Relaxed structures from a DFT study of these cases:
- C on O's site with added H near the interface of amorphous Al2O3 on amorphous InGaZn4O7
- C on O's site near the interface of amorphous Al2O3 on amorphous InGaZn4O7

They can include metastable forms and reference structures, such as a clean host or a free molecule. Learned potentials proposed many of the starting structures, and made any amorphous part.

A periodic cell (Al52CGa11HIn11O154Zn44, charge +5), relaxed in r2SCAN:
274
Lattice="11 0 0 0 11 0 0 0 25.5228" pbc="T T T"
Zn 0.503 1.166 0.048
Al 3.627 1.299 0.02
O 0.335 6.069 0.018
O 2.216 0.247 0.126
O 5.487 3.79 0.135
Zn 3.534 4.233 0.1
O 8.607 7.773 0.218
Al 10.622 4.488 0.285
Zn 10.588 7.878 0.423
Ga 6.655 0.477 0.515
Zn 5.199 8.745 0.473
In 7.567 5.832 0.62
O 3.296 8.761 0.721
O 7.037 9.715 0.72
O 3.106 5.72 1.248
Zn 8.684 2.225 1.381
O 6.043 7.202 1.436
O 3.997 1.862 1.681
O 10.466 1.456 1.792
O 7.782 3.864 1.991
Zn 1.303 5.864 2.011
O 10.868 4.387 2.088
O 6.877 1.305 2.159
In 5.746 3.167 2.179
O 0.676 7.71 2.234
In 7.832 8.377 2.183
Zn 4.514 6.486 2.348
Zn 2.321 8.782 2.408
O 8.604 6.473 2.523
Zn 10.73 10.82 2.74
Ga 3.064 0.909 2.951
Zn 0.438 2.713 3.058
O 1.728 10.58 3.053
O 4.968 4.837 3.305
O 9.484 9.354 3.28
In 9.059 4.702 3.443
O 3.734 7.877 3.539
O 2.225 2.354 3.818
Zn 10.562 7.694 3.812
O 4.452 10.978 3.817
Zn 6.356 0.676 3.87
O 6.859 8.972 3.956
O 1.996 5.476 4.254
Zn 4.917 9.141 4.316
O 5.341 2.402 4.521
In 3.456 3.9 4.598
H 7.001 8.249 4.631
O 10.306 3.341 4.65
O 10.478 0.348 4.761
Zn 5.938 5.677 4.775
Zn 2.576 7.237 4.923
Ga 9.005 10.161 4.92
O 9.92 6.216 5.016
Zn 1.219 10.396 5.035
O 7.634 4.596 5.106
O 0.939 8.417 5.16
O 7.659 0.377 5.28
Zn 4.319 0.91 5.575
In 0.489 4.847 5.575
Zn 9.668 1.826 5.824
O 6.873 7.075 5.774
O 4.776 4.658 6.063
Ga 8.397 6.062 6.101
O 2.571 0.195 6.239
In 6.501 3.159 6.199
O 5.24 9.606 6.189
O 1.973 3.634 6.544
C 9.579 9.209 6.672
O 3.061 7.859 6.784
Zn 6.669 10.836 6.91
Zn 1.754 1.743 7.018
O 5.446 1.435 7.13
O 8.269 2.353 7.218
Zn 6.065 8.125 7.222
O 9.072 8.203 7.225
Zn 3.596 9.732 7.205
O 10.683 9.694 7.191
In 0.997 7.964 7.261
O 0.742 5.917 7.417
O 10.883 1.644 7.458
O 8.694 5.46 7.8
Zn 4.651 4.866 7.948
O 6.299 3.996 8.319
Zn 9.745 2.909 8.444
Ga 1.811 4.157 8.364
O 6.871 9.571 8.417
O 5.373 6.816 8.544
Zn 3.422 7.076 8.551
Zn 0.007 0.202 8.667
Zn 4.214 1.393 8.671
Zn 7.021 2.267 8.807
Zn 10.278 5.832 8.769
O 2.553 2.395 8.883
O 3.96 10.454 8.941
Zn 7.147 5.597 8.972
O 3.15 5.196 9.109
O 0.137 4.059 9.252
O 1.931 8.118 9.268
In 8.467 8.734 9.531
O 9.582 10.454 9.716
O 5.74 1.424 10.004
O 10.223 7.332 9.979
O 8.62 2.285 10.119
Zn 5.691 10.266 10.055
O 1.188 0.132 10.177
O 7.507 7.017 10.31
Zn 5.567 7.29 10.489
In 2.807 9.747 10.604
Ga 0.925 7.407 10.71
Ga 8.553 0.539 10.863
In 2.159 1.863 10.974
O 4.653 8.842 11.157
O 7.327 10.204 11.175
O 6.554 4.006 11.347
Zn 0.323 4.425 11.267
Zn 3.4 5.176 11.265
Ga 5.383 2.538 11.431
O 1.571 5.867 11.447
O 3.707 3.279 11.545
Ga 8.313 3.59 11.455
Zn 10.859 10.216 11.46
O 9.482 4.978 11.639
O 3.474 0.399 11.751
Zn 8.855 6.917 11.796
O 1.188 8.849 11.818
O 4.899 6.198 11.985
O 0.629 2.731 12.096
O 9.701 0.492 12.274
O 9.424 8.642 12.516
Zn 6.377 5.351 12.885
O 8.378 2.608 13.015
Zn 4.699 7.938 13.009
O 5.647 1.602 13.086
Zn 7.808 9.63 13.05
Ga 10.175 2.054 13.228
Al 4.107 0.569 13.373
O 8.012 6.246 13.599
Zn 0.072 8.52 13.564
Zn 9.709 5.348 13.819
O 2.977 7.588 13.883
O 6.372 8.363 14.048
Zn 4.244 3.344 14.081
O 3.181 1.73 14.2
Ga 6.993 2.369 14.227
Zn 1.555 2.726 14.172
O 2.634 4.491 14.207
O 0.271 6.654 14.226
O 4.229 10.013 14.269
O 0.245 1.257 14.406
O 10.464 3.726 14.373
O 6.116 4.067 14.351
Al 2.087 6.163 14.374
O 7.194 10.697 14.569
O 1.194 9.643 14.697
Al 2.829 9.011 14.937
Al 7.554 7.342 15.001
Al 5.777 9.796 15.253
Al 0.327 10.968 15.523
O 7.752 1.889 15.816
O 9.097 7.778 15.825
O 9.666 10.408 15.919
Al 8.091 0.18 16.007
O 4.24 5.66 16.014
Al 10.712 3.753 16.124
Al 5.843 4.788 16.099
O 1.751 6.036 16.136
Al 0.073 6.763 16.09
O 4.533 3.22 16.164
Al 2.935 4.347 16.244
O 6.707 6.396 16.178
O 1.452 3.225 16.262
O 5.316 0.151 16.542
O 10.055 5.394 16.553
O 3.153 8.521 16.563
O 6.429 8.906 16.665
O 0.897 0.471 17.024
O 7.355 4.168 16.985
Al 9.703 8.982 16.987
Al 4.808 1.763 17.142
O 0.318 8.246 17.057
O 9.805 2.851 17.256
Al 3.466 6.415 17.485
Al 1.567 1.936 17.55
Al 7.916 2.535 17.575
Al 8.544 5.329 17.577
O 7.712 0.017 17.746
Al 6.382 7.441 17.79
Al 1.918 8.678 17.83
O 3.25 1.517 17.95
O 3.038 4.671 17.995
Al 6.065 10.232 17.991
O 6.13 2.345 18.219
O 5.013 6.481 18.435
O 7.765 6.594 18.538
O 2.412 7.215 18.632
O 9.448 9.428 18.682
O 1.048 2.89 18.939
O 2.203 10.042 18.864
O 5.898 8.78 19.05
O 8.754 1.894 19.132
Al 10.169 3.056 19.138
O 9.15 4.564 19.115
O 5.087 0.129 19.329
Al 8.919 0.131 19.269
Al 3.321 0.339 19.28
Al 2.458 4.119 19.546
Al 5.718 3.087 19.751
O 3.914 3.071 20.147
O 6.433 4.685 20.082
O 1.095 5.276 20.073
Al 5.158 5.909 20.113
O 0.694 8.383 20.132
Al 9.969 8.498 20.083
Al 8.152 5.615 20.17
O 10.667 0.231 20.297
Al 1.964 6.944 20.332
Al 1.179 10.112 20.432
O 9.284 6.994 20.488
Al 4.983 8.633 20.576
O 7.741 10.757 20.575
O 3.531 5.566 20.669
O 2.443 0.411 20.817
Al 6.099 0.319 20.882
O 10.494 3.037 20.979
O 3.254 8.327 20.977
O 5.901 2.046 21.169
O 5.765 7.148 21.252
Al 0.505 4.396 21.454
Al 10.714 1.427 21.676
O 9.533 9.167 21.692
O 5.265 9.963 21.672
Al 4.271 2.588 21.876
O 8.345 5.525 22.037
O 2.104 3.752 22.065
O 1.777 6.623 22.167
Al 9.02 7.265 22.228
Al 8.398 10.462 22.25
O 1.024 9.928 22.367
O 9.213 1.113 22.535
Al 3.214 5.303 22.498
Al 2.36 0.269 22.589
Al 2.813 8.14 22.708
O 3.957 1.124 22.828
O 4.659 4.078 22.823
O 6.819 0.296 23.002
O 1.041 1.522 22.965
O 10.756 4.805 23.021
Al 5.946 7.246 23.125
O 7.628 7.901 23.053
Al 8.926 4.532 23.323
O 4.116 6.894 23.301
O 7.508 3.356 23.388
O 10.404 7.468 23.362
Al 10.61 9.287 23.384
Al 5.076 10.535 23.404
Al 7.868 1.643 23.544
O 3.258 9.829 23.53
Al 1.586 3.197 23.762
Al 0.792 6.34 23.757
O 8.96 9.945 23.927
Al 6.008 4.196 23.984
O 2.277 5.084 24.117
O 6.44 5.873 24.242
O 5.798 8.884 24.152
O 1.865 7.86 24.26
Al 7.728 8.871 24.589
O 2.947 2.667 24.766
Al 2.131 9.525 25.046
O 5.063 0.358 25.119
O 0.322 3.057 25.07
O 9.018 4.7 25.102
O 0.297 9.604 25.11
Zn 3.223 6.813 25.166
O 8.004 1.445 25.276

A periodic cell (Al52CGa11HIn11O154Zn44, charge +5), relaxed in r2SCAN:
274
Lattice="11 0 0 0 11 0 0 0 25.5228" pbc="T T T"
Al 3.631 1.3 0.029
O 0.342 6.074 0.028
O 2.22 0.247 0.109
Zn 0.518 1.18 0.062
O 5.481 3.75 0.136
Zn 3.542 4.222 0.102
Al 10.62 4.496 0.29
O 8.637 7.79 0.264
Ga 6.672 0.489 0.499
Zn 10.615 7.892 0.468
Zn 5.213 8.795 0.479
In 7.575 5.877 0.652
O 3.312 8.764 0.728
O 7.065 9.732 0.683
O 3.136 5.718 1.242
Zn 8.693 2.222 1.372
O 6.045 7.279 1.473
O 3.992 1.855 1.691
O 10.472 1.45 1.787
O 7.794 3.858 1.98
Zn 1.333 5.848 1.999
O 6.901 1.316 2.141
O 10.873 4.396 2.094
In 5.76 3.139 2.186
O 0.782 7.698 2.237
In 7.823 8.441 2.239
Zn 4.533 6.489 2.342
Zn 2.418 8.8 2.459
O 8.47 6.477 2.58
Zn 10.728 10.805 2.737
Ga 3.092 0.886 2.978
O 1.737 10.577 3.048
Zn 0.426 2.692 3.057
O 9.584 9.28 3.217
O 4.969 4.82 3.282
In 9.053 4.699 3.43
O 3.883 7.9 3.595
Zn 6.439 0.539 3.822
O 2.216 2.338 3.82
Zn 10.653 7.713 3.8
O 4.455 10.921 3.818
O 7.075 9.575 3.881
O 2.033 5.487 4.267
Zn 5.209 9.088 4.326
O 5.356 2.363 4.485
O 10.287 3.315 4.643
In 3.464 3.872 4.554
O 10.405 0.26 4.736
Zn 5.906 5.712 4.736
Ga 8.806 10.098 4.806
O 9.951 6.21 4.937
Zn 2.65 7.254 4.912
Zn 1.18 10.417 5.014
O 7.628 4.671 5.101
O 0.996 8.421 5.157
O 7.79 0.615 5.453
In 0.49 4.823 5.527
Zn 4.398 0.832 5.561
O 6.753 7.126 5.734
Zn 9.582 1.765 5.785
Ga 8.368 6.276 5.94
O 4.774 4.624 6.031
In 6.498 3.162 6.109
O 2.575 0.189 6.226
O 5.281 9.691 6.208
O 1.945 3.618 6.537
C 9.479 9.067 6.553
O 3.066 7.86 6.792
Zn 6.738 10.865 6.937
Zn 1.739 1.731 6.976
O 9.139 7.925 6.992
O 5.512 1.482 7.149
In 0.967 7.939 7.217
Zn 6.058 8.16 7.214
O 10.514 9.594 7.156
Zn 3.587 9.732 7.17
O 8.359 2.742 7.293
O 10.861 1.531 7.416
O 0.703 5.886 7.397
H 8.497 4.412 7.485
O 8.62 5.4 7.681
Zn 4.613 4.888 7.887
O 6.259 4.065 8.348
Ga 1.806 4.16 8.339
O 6.946 9.549 8.414
Zn 0.008 0.068 8.598
Zn 4.223 1.407 8.64
Zn 9.886 2.709 8.581
O 5.351 6.865 8.558
Zn 3.398 7.093 8.552
Zn 10.257 5.774 8.736
Zn 7.015 2.347 8.778
O 2.553 2.399 8.86
O 3.987 10.459 8.919
Zn 7.031 5.634 9.044
O 3.137 5.21 9.086
O 1.892 8.144 9.234
O 0.144 4.046 9.265
In 8.456 8.753 9.653
O 9.588 10.466 9.743
O 10.183 7.316 9.886
O 5.759 1.45 9.988
Zn 5.69 10.293 10.036
O 1.194 0.137 10.125
O 8.617 2.273 10.141
O 7.478 7.005 10.338
Zn 5.524 7.322 10.501
In 2.803 9.756 10.57
Ga 0.873 7.426 10.658
Ga 8.544 0.541 10.893
In 2.155 1.881 10.937
Zn 3.377 5.194 11.243
O 4.64 8.875 11.169
O 7.317 10.196 11.176
Zn 0.32 4.438 11.294
Ga 5.372 2.559 11.411
O 6.548 4.026 11.352
O 1.545 5.896 11.401
O 3.696 3.299 11.519
Ga 8.302 3.594 11.467
Zn 10.903 10.289 11.453
O 9.47 4.981 11.63
O 3.457 0.415 11.721
Zn 8.806 6.868 11.84
O 1.151 8.855 11.78
O 4.874 6.211 11.989
O 0.612 2.722 12.076
O 9.695 0.482 12.303
O 9.374 8.609 12.477
Zn 6.341 5.357 12.9
O 8.367 2.606 13.019
Zn 4.673 7.955 13.019
O 5.643 1.611 13.061
Zn 7.782 9.61 13.067
Ga 10.166 2.066 13.235
Al 4.104 0.582 13.339
Zn 0.038 8.511 13.525
O 7.984 6.235 13.634
Zn 9.687 5.367 13.885
O 2.953 7.603 13.886
Zn 4.235 3.35 14.092
O 6.348 8.357 14.054
O 3.176 1.738 14.171
Ga 6.977 2.363 14.228
Zn 1.552 2.731 14.172
O 2.628 4.502 14.209
O 0.263 6.667 14.238
O 4.219 10.029 14.234
O 0.232 1.282 14.421
O 10.463 3.737 14.369
O 6.102 4.064 14.36
Al 2.083 6.175 14.397
O 1.15 9.663 14.635
O 7.168 10.693 14.568
Al 2.791 9.058 14.901
Al 7.523 7.352 15.032
Al 5.742 9.8 15.264
Al 0.306 10.97 15.511
O 7.74 1.883 15.814
O 9.076 7.782 15.834
O 9.649 10.409 15.913
Al 8.068 0.171 16.008
Al 10.71 3.745 16.125
Al 5.835 4.778 16.116
O 4.225 5.652 16.054
O 1.736 6.016 16.15
Al 0.074 6.762 16.103
O 4.52 3.213 16.17
O 6.681 6.391 16.195
O 1.447 3.212 16.266
Al 2.914 4.34 16.257
O 5.311 0.149 16.547
O 10.043 5.392 16.542
O 3.135 8.649 16.528
O 6.422 8.898 16.664
O 0.901 0.453 17.01
O 7.356 4.163 16.985
O 0.32 8.253 17.049
Al 9.7 8.986 16.988
Al 4.801 1.758 17.154
O 9.801 2.845 17.254
Al 1.562 1.917 17.558
Al 7.915 2.528 17.576
Al 8.544 5.323 17.587
Al 3.491 6.338 17.568
O 7.706 0.01 17.749
Al 6.38 7.434 17.806
Al 1.934 8.703 17.809
O 3.246 1.51 17.961
O 3.027 4.632 18.021
Al 6.059 10.227 18
O 6.128 2.346 18.22
O 5.035 6.449 18.474
O 7.772 6.592 18.544
O 2.432 7.235 18.619
O 9.45 9.424 18.684
O 1.043 2.872 18.946
O 2.197 10.045 18.878
O 8.752 1.89 19.131
Al 10.169 3.048 19.146
O 9.155 4.558 19.116
O 5.887 8.77 19.05
O 5.092 0.129 19.336
Al 8.922 0.126 19.277
Al 3.323 0.335 19.297
Al 2.458 4.094 19.588
Al 5.729 3.078 19.761
O 6.452 4.671 20.1
O 1.1 5.28 20.068
O 0.698 8.38 20.138
Al 9.972 8.489 20.084
O 3.926 3.056 20.164
Al 8.165 5.607 20.184
Al 5.18 5.894 20.159
O 10.666 0.234 20.297
Al 1.967 6.953 20.331
Al 1.176 10.113 20.443
O 9.301 6.98 20.493
Al 4.988 8.623 20.588
O 7.744 10.748 20.575
O 3.541 5.557 20.675
O 2.442 0.41 20.829
Al 6.108 0.313 20.901
O 10.494 3.046 20.982
O 3.26 8.316 20.979
O 5.921 2.044 21.178
O 5.782 7.149 21.273
Al 0.495 4.415 21.458
Al 10.72 1.433 21.678
O 9.525 9.156 21.687
O 5.265 9.958 21.674
Al 4.296 2.581 21.893
O 8.344 5.53 22.046
O 2.097 3.762 22.053
O 1.781 6.621 22.168
Al 9.027 7.27 22.236
Al 8.408 10.462 22.253
O 1.016 9.936 22.371
O 9.213 1.118 22.523
Al 3.213 5.301 22.506
Al 2.36 0.271 22.602
Al 2.822 8.134 22.715
O 3.967 1.118 22.83
O 4.668 4.079 22.832
O 6.822 0.296 22.992
O 1.044 1.531 22.963
O 10.753 4.812 23.028
O 7.645 7.881 23.096
Al 5.954 7.25 23.156
Al 8.924 4.546 23.34
O 4.121 6.887 23.305
O 7.51 3.367 23.391
O 10.416 7.47 23.361
Al 10.62 9.284 23.4
Al 5.078 10.526 23.41
Al 7.87 1.653 23.53
O 3.257 9.824 23.529
Al 1.585 3.205 23.762
Al 0.798 6.344 23.769
O 8.976 9.948 23.923
Al 6.012 4.197 24.008
O 2.275 5.077 24.118
O 5.796 8.886 24.147
O 6.425 5.878 24.288
O 1.878 7.855 24.266
Al 7.757 8.874 24.616
O 2.944 2.662 24.763
O 5.066 0.356 25.122
O 0.319 3.066 25.07
O 9.016 4.727 25.114
Al 2.136 9.521 25.059
O 0.306 9.593 25.119
Zn 3.246 6.824 25.175
O 8.021 1.453 25.256

A periodic cell (Al52CGa11HIn11O154Zn44, charge +5), relaxed in r2SCAN:
274
Lattice="11 0 0 0 11 0 0 0 25.5228" pbc="T T T"
Al 3.607 1.312 0.042
O 0.321 6.052 0.03
O 2.21 0.248 0.139
Zn 0.463 1.11 0.123
Zn 3.529 4.237 0.105
O 5.481 3.787 0.159
O 8.601 7.78 0.218
Al 10.608 4.468 0.294
Zn 10.582 7.883 0.412
Ga 6.66 0.498 0.496
Zn 5.204 8.767 0.463
In 7.568 5.842 0.63
O 3.306 8.752 0.705
O 7.047 9.735 0.67
O 3.103 5.728 1.258
Zn 8.672 2.212 1.43
O 6.038 7.227 1.455
O 3.929 1.914 1.712
O 10.438 1.404 1.903
O 7.783 3.873 2.014
Zn 1.288 5.855 1.994
O 10.847 4.381 2.105
O 6.846 1.32 2.151
In 5.741 3.173 2.218
O 0.665 7.702 2.223
In 7.802 8.404 2.162
Zn 4.516 6.479 2.356
Zn 2.341 8.714 2.375
O 8.591 6.51 2.542
Zn 10.694 10.799 2.935
Ga 3.052 0.902 2.959
O 1.735 10.545 2.959
Zn 0.395 2.732 3.084
O 4.972 4.851 3.335
O 9.474 9.35 3.402
In 9.03 4.72 3.479
O 3.749 7.865 3.578
Zn 6.35 0.526 3.806
Zn 10.528 7.662 3.79
O 6.833 9.391 3.768
O 4.386 10.934 3.833
O 2.154 2.27 3.962
O 1.985 5.425 4.258
Zn 4.995 9.073 4.357
O 5.303 2.387 4.509
In 3.462 3.884 4.615
O 10.268 3.298 4.699
Zn 5.939 5.735 4.803
O 10.89 0.466 4.934
Ga 8.307 9.673 4.865
Zn 1.666 10.134 4.869
O 9.886 6.179 4.997
Zn 2.595 7.154 4.956
O 7.607 4.598 5.131
O 0.956 8.362 5.092
O 7.803 0.428 5.3
Zn 4.344 0.881 5.584
In 0.468 4.867 5.62
H 10.629 10.82 5.629
Zn 9.386 1.76 5.777
O 6.881 7.075 5.834
Zn 1.331 1.713 6.092
O 4.747 4.69 6.074
O 2.584 0.167 6.215
In 6.417 3.193 6.204
Ga 8.394 6.047 6.166
O 5.317 9.669 6.192
O 1.926 3.56 6.528
C 9.316 8.994 6.545
O 3.015 7.928 6.754
O 10.35 9.688 6.858
Zn 6.716 10.96 6.982
O 5.401 1.466 7.149
O 8.132 2.334 7.229
O 9.094 7.943 7.216
In 0.912 8.109 7.218
Zn 3.652 9.738 7.219
O 0.723 6.071 7.332
Zn 6.086 8.156 7.251
O 10.812 1.696 7.378
O 8.79 5.254 7.81
Zn 4.662 4.949 7.966
Zn 9.659 3.074 8.281
O 6.292 4.062 8.333
Ga 1.869 3.884 8.388
O 6.95 9.605 8.395
O 5.275 6.879 8.531
Zn 3.283 7.033 8.477
Zn 4.152 1.371 8.67
Zn 10.37 5.868 8.727
Zn 0.176 0.552 8.788
Zn 6.979 2.329 8.854
Zn 7.232 5.583 8.999
O 4.009 10.43 8.953
O 2.608 2.365 9.133
O 3.092 5.153 9.058
O 0.16 4.058 9.178
O 1.878 8.192 9.221
In 8.522 8.796 9.557
O 9.706 10.509 9.637
O 5.737 1.431 10.021
O 10.217 7.346 9.968
O 8.647 2.324 10.082
Zn 5.726 10.29 10.078
O 1.238 0.186 10.294
O 7.518 7.041 10.257
Zn 5.557 7.307 10.44
In 2.842 9.757 10.612
Ga 0.928 7.432 10.679
Ga 8.635 0.569 10.778
O 7.422 10.207 11.113
In 2.242 1.882 11.176
Zn 0.345 4.429 11.177
Zn 3.414 5.195 11.199
O 4.694 8.863 11.174
O 6.599 4.011 11.331
Ga 8.359 3.594 11.447
O 1.584 5.883 11.387
Ga 5.434 2.538 11.456
Zn 10.885 10.226 11.467
O 9.517 4.993 11.627
O 3.796 3.344 11.714
O 3.582 0.383 11.763
Zn 8.864 6.923 11.768
O 1.22 8.848 11.813
O 4.918 6.208 11.948
O 0.621 2.779 12.109
O 9.701 0.51 12.254
O 9.457 8.651 12.489
Zn 6.398 5.366 12.852
O 8.402 2.645 13.027
Zn 4.725 7.931 13
Zn 7.866 9.674 13.033
O 5.698 1.597 13.111
Ga 10.186 2.065 13.228
Al 4.162 0.571 13.402
Zn 0.108 8.51 13.548
O 8.042 6.249 13.577
Zn 9.751 5.342 13.781
O 3.005 7.59 13.893
Zn 4.226 3.393 13.971
O 6.396 8.363 14.04
O 3.17 1.751 14.121
Ga 7.011 2.414 14.238
Zn 1.539 2.741 14.228
O 2.619 4.501 14.249
O 0.29 6.655 14.232
O 6.114 4.095 14.331
O 4.25 10.016 14.292
O 0.259 1.235 14.381
O 10.475 3.726 14.402
Al 2.107 6.178 14.41
O 7.226 10.683 14.569
O 1.212 9.636 14.7
Al 2.851 9.012 14.948
Al 7.577 7.335 14.983
Al 5.807 9.785 15.247
Al 0.339 10.962 15.518
O 7.757 1.897 15.82
O 9.114 7.783 15.82
O 9.676 10.418 15.926
Al 8.1 0.19 16.009
O 4.245 5.662 16.014
O 4.538 3.209 16.131
Al 10.716 3.776 16.149
Al 5.848 4.797 16.079
Al 0.069 6.78 16.094
Al 2.97 4.324 16.24
O 1.759 6.073 16.166
O 6.723 6.401 16.168
O 1.456 3.232 16.28
O 5.333 0.159 16.534
O 10.061 5.411 16.578
O 3.161 8.517 16.577
O 6.429 8.906 16.672
O 0.91 0.477 17.014
O 7.355 4.173 16.975
Al 9.703 8.991 16.99
Al 4.816 1.768 17.132
O 0.318 8.262 17.066
O 9.808 2.858 17.267
Al 3.447 6.418 17.475
Al 1.569 1.939 17.558
Al 7.916 2.545 17.579
Al 8.536 5.339 17.578
O 7.715 0.019 17.747
Al 6.373 7.443 17.789
Al 1.918 8.677 17.838
O 3.256 1.524 17.947
O 3.045 4.664 17.992
Al 6.064 10.232 17.985
O 6.128 2.357 18.221
O 5.001 6.489 18.433
O 7.754 6.597 18.543
O 2.408 7.214 18.643
O 9.442 9.428 18.687
O 1.048 2.889 18.948
O 2.2 10.045 18.865
O 8.752 1.896 19.136
Al 10.164 3.061 19.144
O 9.135 4.563 19.117
O 5.893 8.786 19.055
O 5.084 0.135 19.319
Al 8.915 0.132 19.27
Al 3.318 0.344 19.277
Al 2.455 4.12 19.543
Al 5.71 3.094 19.754
O 6.423 4.692 20.088
O 1.093 5.271 20.082
Al 5.147 5.918 20.111
O 0.69 8.382 20.137
Al 9.965 8.496 20.084
O 3.907 3.074 20.156
Al 8.142 5.616 20.174
O 10.665 0.23 20.3
Al 1.961 6.941 20.34
Al 1.179 10.111 20.433
O 9.278 6.993 20.492
Al 4.979 8.639 20.582
O 7.737 10.765 20.581
O 3.526 5.568 20.678
O 2.443 0.412 20.817
Al 6.09 0.325 20.864
O 10.489 3.041 20.983
O 3.249 8.331 20.986
O 5.896 2.048 21.172
O 5.757 7.153 21.256
Al 0.507 4.391 21.467
Al 10.71 1.429 21.674
O 9.528 9.166 21.694
O 5.264 9.979 21.671
Al 4.266 2.592 21.885
O 8.346 5.523 22.044
O 2.101 3.75 22.087
O 1.768 6.62 22.176
Al 9.015 7.265 22.232
Al 8.394 10.47 22.252
O 1.026 9.922 22.365
O 9.209 1.12 22.535
Al 3.207 5.299 22.509
Al 2.356 0.272 22.588
Al 2.801 8.143 22.714
O 3.954 1.126 22.832
O 4.657 4.079 22.838
O 6.82 0.298 23.036
O 1.034 1.52 22.959
O 10.757 4.782 23.044
Al 5.936 7.247 23.129
O 7.623 7.895 23.058
Al 8.919 4.529 23.332
O 4.107 6.894 23.306
O 7.499 3.357 23.402
O 10.4 7.464 23.371
Al 10.609 9.288 23.377
Al 5.069 10.55 23.405
O 3.25 9.834 23.536
Al 7.876 1.647 23.558
Al 1.562 3.175 23.778
Al 0.789 6.333 23.77
O 8.965 9.947 23.922
Al 6 4.196 24.004
O 2.269 5.088 24.134
O 5.784 8.889 24.139
O 6.427 5.877 24.262
O 1.854 7.861 24.27
Al 7.724 8.882 24.579
O 2.942 2.672 24.767
Al 2.128 9.533 25.046
O 5.046 0.375 25.14
O 0.309 3.014 25.114
O 9.008 4.699 25.112
O 0.293 9.62 25.105
Zn 3.227 6.814 25.164
O 8.035 1.459 25.292
